First-principles data

With r2SCAN with HSE06 band edges, we obtain for Al on Mg's site in MgIn2S4 (Fd-3m) a (+/0) defect level above the top of the valence band of 2.70 eV and a (+/0) defect level below the bottom of the conduction band of 0.05 eV.